When W on Ti's site in rutile TiO2 (P42/mnm) (charge +2, atom: Ti with 6 O at 1.87 to 2.06 Å, 3.0 Å from the defect) is calculated with r2SCAN ΔSCF (remark: such values missed their lab check, which had only other elements), the Ti 2p core-level binding energy shift from the defect-free crystal is 0.08 eV, the initial-state contribution to the Ti 2p core-level shift relative to the perfect crystal is 0.06 eV and the ΔE$_{B}$(Ti 2p) due to final-state effects (vs. the pristine host) is 0.02 eV.
We ran DFT-PBEsol on the Σ13 (320)[001] symmetric tilt grain boundary in L12 Al3Sc (remark: not checked against measurements; a lower structure may exist; the cut leaves faces that lie above the crystal's plain ones) and found that its separation work is 2.71 J/m^2.
We ran LAK on TiNiGe (Pnma) (r2SCAN structure, axes b < a < c) and found that its ballistic conductance per unit area across the (001) plane is 0.0557 ×10¹⁵ S/m², its ballistic conductance per unit area across the (100) plane is 0.0430 ×10¹⁵ S/m², its ballistic conductance per unit area across the (010) plane is 0.0772 ×10¹⁵ S/m², its ballistic conductance per unit area across the (110) plane is 0.0718 ×10¹⁵ S/m², its ballistic conductance per unit area across the (101) plane is 0.0506 ×10¹⁵ S/m² and its ballistic conductance per unit area across the (011) plane is 0.0739 ×10¹⁵ S/m².
When charge-compensated Al/Sc co-doped polar orthorhombic HfO$_{2}$ (Pca2_1) with Al on 3.12% and Sc on 3.12% of cation sites and vacancies on 1.56% of O sites (fully relaxed, one Hf$_{30}$AlScO$_{63}$ SQS, uniform switching through the tetragonal P4_2/nmc structure) is calculated with DFT (LDA) (remark: the same calculation in r2SCAN+rVV10 missed its lab check; real films switch at far lower fields), the forward-switching intrinsic E$_{c}$, from the steepest gradient of the energy–polarization path is 15.1 MV/cm and the E$_{c}$,int from the path's maximum slope, backward direction is 11.8 MV/cm.
We ran optB88-vdW//rev-vdW-DF2 on the reaction Ir(C2H4)2(Cp)* → Ir(C2H4)(Cp)* + C2H4* on Ir(111) (remark: the same calculation in rev-vdW-DF2 missed its lab check; only an estimate, as no saddle converged) and found that its reaction barrier measured from the adsorbed reactant is 1.15 eV and its E$_{a}$,app (from the gas-phase reactant) is 0.03 eV.
We ran r2SCAN with spin–orbit coupling + Boltzmann transport with a constant mean free path on monoclinic lutetium carbide Lu$_{4}$C$_{7}$ (P2$_{1}$/c, no. 14) (r2SCAN-relaxed structure, a < c < b) (remark: not checked against measurements; its Fermi surface is small, so slight doping could change this greatly; it has a gap, or nearly one, in some functional, so may be no metal) and found that its transverse orbital magnetoresistance ratio averaged over three axes for field times mean free path of 100 T nm is 2.1 %, its transverse orbital magnetoresistance ratio averaged over three axes for field times mean free path of 1000 T nm is 120 %, its longitudinal orbital MR (three-axis average, field × mean free path = 100 T nm) is 0.33 % and its longitudinal orbital MR (three-axis average, field × mean free path = 1000 T nm) is 2.3 %.
When wurtzite Al$_{0.75}$Sc$_{0.25}$N alloyed with La at 8.33% of the cation sites (stress-free, one Al$_{32}$Sc$_{12}$La$_{4}$N$_{48}$ SQS, most favourable unconstrained ferroelectric reversal path identified in a cell of 48 f.u.) is calculated with DFT (LDA) (remark: not checked against measurements), the polarization switching barrier is 59.3 meV per formula unit.
We ran transition-state theory on r2SCAN+rVV10 on tricarbonyl(trimethylenemethane)ruthenium adsorbed on a full inhibitor layer of 1,2,4-triazole (bound by triazole → C2H3N3*; 3.8 per nm²), less one molecule per cell, on bare Ru(0001) (1.57 nm² cell, gas at 10 Pa) (remark: not checked against measurements; it binds more strongly between the inhibitors; with estimated vibrations) and found that its log10(equilibrium coverage) of the molecularly adsorbed species at 250 °C, as a fraction of sites and with reactions neglected is -6.2.
When hydrogen interstitial in melt-quenched amorphous InGaZnO$_{4}$ (3 K/ps) (charge state +1, H forms a hydroxyl on an O with three In neighbours (2.19, 2.20, 2.29 Å), nearest other O 1.74 Å from H) is calculated with DFT (r2SCAN) (remark: a learned potential made the glass; this method's wavenumbers just missed their lab check), the harmonic O-H stretching frequency is 3116 1/cm, the r(O–H) is 0.997 angstrom and the QTAIM charge of H is 0.62 e.
We ran transition-state theory on r2SCAN+rVV10 on the reaction O-[C3H9Si]* + MoCl5 → O-MoCl4* + [C3H9Si]Cl at a full inhibitor layer of (dimethylamino)trimethylsilane (bound by SiMe3(NMe2) + H* → SiC3H9* + C2H7N; 2.8 per nm²) on amorphous SiO2 with 4.1 OH per nm² (1.45 nm² cell, gas at 10 Pa) (remark: not checked against measurements; one patch of a glass that a learned potential made; the slab has a lower form; with estimated vibrations) and found that its Arrhenius activation energy of the reaction from the adsorbed state at 400 °C is 1.65 eV, its log10 of the pre-exponential factor for the reaction from the adsorbed state in s⁻¹ at 400 °C is 12.2, its lg(k/s⁻¹) for the reaction starting from the adsorbed state, 400 °C is -0.2, its log10 of the reverse rate constant in s⁻¹ at 400 °C is 3.2 and its log10 of the reaction probability per impingement at T = 400 °C is -13.6.
We ran PBEsol + Landauer transport on Al at the Σ5 (310)[001] symmetric tilt grain boundary of Rh (fcc) (replacing Rh, 4.38 solute atoms per nm²) (remark: the same calculation in r2SCAN missed its lab check on pure metals' clean boundaries; may not be converged) and found that its impurity-induced excess boundary resistance (resistance × area) is 0.193 fΩ m², its Sharvin-corrected specific resistance is 0.736 fΩ m², its average electron reflection coefficient is 63.4 % and its area-normalised Landauer conductance, G/A is 0.8607 ×10¹⁵ S/m².
When the reaction SiN(CH3)2* → N(CH3)2* + Si* on Si-terminated MnP-type RhSi(011) (axes b < a < c) is calculated with optB88-vdW//rev-vdW-DF2 (remark: not checked against measurements), the energy change of the surface reaction, each species adsorbed on its own is -0.10 eV.
When the Br + Rh system (two neutral atoms in free space) (lowest-energy state found, ratio of the interatomic potential to the unscreened nuclear repulsion) is calculated with scalar-relativistic r2SCAN (remark: not checked against measurements), the V(r)/[Z₁Z₂e²/(4πε₀r)] at a separation of 0.3 Å is 0.128, the V(r)/[Z₁Z₂e²/(4πε₀r)] at a separation of 0.45 Å is 0.0648, the V(r)/[Z₁Z₂e²/(4πε₀r)] at a separation of 0.5 Å is 0.0512, the V(r)/[Z₁Z₂e²/(4πε₀r)] at a separation of 0.6 Å is 0.0334, the V(r)/[Z₁Z₂e²/(4πε₀r)] at a separation of 0.7 Å is 0.0231 and the V(r)/[Z₁Z₂e²/(4πε₀r)] at a separation of 0.8 Å is 0.0163.
We ran DFT (r2SCAN) on Ca_i in amorphous Si$_{4}$O$_{5}$N$_{2}$ (charge state +1, averaged over the lowest-energy site in each cell) (remark: a learned potential made the glass) and found that its Bader effective charge of Ca, positive for electron loss is 1.66 e and its M$_{tot}$ is 1 μB.
When the ligand transfer F* + BCl3 → Cl* + BFCl2, which hands Cl to a top In atom (originally bonded to 6 F; already with 1 Cl in place of as many F) on (01$\bar{1}$2) facet of InF$_{3}$ (lateral cell area of 1.17 nm²) is calculated with transition-state theory on ωB97M-V//r2SCAN+rVV10 (remark: r2SCAN+rVV10 missed its lab check on barriers), the log10 of the rate per empty site in s⁻¹ for gas-phase reactant at 1 Torr crossing the barrier at 350 °C is 1.9, the base-10 logarithm of the forward rate constant in s⁻¹ at 150 °C, with the adsorbed state as the initial state is 1.1, the base-10 logarithm of the forward rate constant in s⁻¹ at 250 °C, with the adsorbed state as the initial state is 3.3 and the base-10 logarithm of the forward rate constant in s⁻¹ at 350 °C, with the adsorbed state as the initial state is 4.8.
We ran r2SCAN+rVV10 on a shorted capacitor of tetragonal (P4mm) KNbO3 (001) between LaO-ended LaNiO3(001) electrodes (17 cation planes thick, ending in NbO2, cubic perovskite LaNiO3 strained to fit the film, abrupt single-domain model, planes counted from the interface that the polarization points away from) (remark: not checked against measurements) and found that its electronic density of states D(E$_{F}$) in cation layer 1 is 0.50 per eV per cation, its electronic density of states D(E$_{F}$) in cation layer 2 is 0.0036 per eV per cation, its electronic density of states D(E$_{F}$) in cation layer 3 is 0.13 per eV per cation, its electronic density of states D(E$_{F}$) in cation layer 4 is 0.0020 per eV per cation, its electronic density of states D(E$_{F}$) in cation layer 5 is 0.16 per eV per cation and its electronic density of states D(E$_{F}$) in cation layer 6 is 0.0030 per eV per cation.
We ran r2SCAN + T-matrix and Boltzmann transport on substitutional Au on the Si site (AuSi) in 4H-SiC (4H structure, defect on Si_h with net charge -1 and 2 unpaired electrons, carrier scattering not included, mean over crystal directions) (remark: this method missed its lab check on dopants that give free carriers; the defect's scattering is probably a little low; leaves out scattering by the defect's spin or reorientation; the force constants are rough; sensitive to a small gap between the defect's levels) and found that its concentration of defects at which the phonon thermal conductivity at 300 K falls by 10% is 6.6e+17 per cm³ and its concentration of defects at which the phonon thermal conductivity at 300 K falls by 50% is 1.5e+19 per cm³.
When substitutional F on the O site (FO) in monoclinic HfO$_{2}$ (O site with CN = 3, q = +1, excl. free-carrier scattering, direction-averaged) is calculated with r2SCAN + T-matrix and Boltzmann transport (remark: this method missed its lab check on dopants that give free carriers; the defect's scattering is probably a little low; the host's anharmonic force constants fit less well than usual), the lattice thermal conductivity (LTC) with 1 × 10^17 defects/cm^3 at T = 300 K is 13.0 W m-1 K-1, the κ$_{ph}$ (T = 300 K, n$_{def}$ = 1 × 10¹⁸ cm⁻³) is 13.0 W m-1 K-1, the lattice thermal conductivity κ$_{l}$ (300 K, 1e19 defects/cm³) is 13.0 W m-1 K-1, the lattice thermal conductivity at 300 K for a defect concentration of 1 × 10²⁰ cm⁻³ is 12.5 W m-1 K-1 and the κ$_{L}$ at 300 K with 1 × 10²¹ defects/cm³ is 9.96 W m-1 K-1.
We ran r2SCAN+rVV10 on an unsupported w-ZnO(0001) film (P6_3mc, 10 cation layers) (before adsorption) (remark: not checked against measurements; the relaxation didn't fully converge) and found that its polar displacement at the film centre normalised to bulk, projected on the bulk polarisation direction is 89 %, its magnitude of the in-plane cation–anion polar displacement at the film center is 0.000 angstrom and its relative cation–anion displacement at the centre of the film (positive for cations shifted towards the positive surface) is 0.554 angstrom.
We ran DD-PBE0 on r2SCAN geometries on one Ba interstitial in FSG (SiOF) with 7% F (averaged over the lowest-energy site in each cell) (remark: not checked against measurements; the glass is a bond-switching model) and found that its E(0/2+) - E$_{VBM}$ is 7.20 eV.
We ran transition-state theory on ωB97M-V//r2SCAN+rVV10 on tricarbonyl(trimethylenemethane)ruthenium adsorbed on a full inhibitor layer of bis(dimethylamino)dimethylsilane (bound by SiMe2(NMe2)2 + H* → SiC4H12N* + C2H7N; 3.1 per nm²), less one molecule per cell, on amorphous Ta$_{2}$O$_{5}$ surface with an OH density of 4.7 nm⁻² (supercell area 1.27 nm², p$_{gas}$ = 10 Pa) (remark: not checked against measurements; one patch of a glass that a learned potential made; the slab has a lower form; with estimated vibrations) and found that its log10(equilibrium coverage) of the molecularly adsorbed species at 250 °C, as a fraction of sites and with reactions neglected is -9.1.
We ran scalar-relativistic ωB97M-V on an isolated pair of neutral Cu and Sb atoms (lowest electronic state found, head-on collision, by centre-of-mass energy) (remark: not checked against measurements) and found that its r$_{min}$ at 1000 eV is 0.628 angstrom and its r$_{min}$ at 3000 eV is 0.4534 angstrom.
We ran DFT-PBEsol on wurtzite GaN alloyed with Y at 33.3% of the cation sites ((0001) film, -2% epitaxial strain, one Ga$_{32}$Y$_{16}$N$_{48}$ SQS supercell) (remark: not checked against measurements) and found that its longitudinal bulk acoustic wave velocity along the c axis, open circuit is 6.53 km s⁻¹.
We ran RPBE//rev-vdW-DF2 on SiBrCH$_{3}$* → CH$_{3}$* + SiBr* on the Si-terminated C49-TiSi$_{2}$(021) surface (a < c < b) (remark: not checked against measurements) and found that its energy change of the surface reaction, each species adsorbed on its own is -0.33 eV.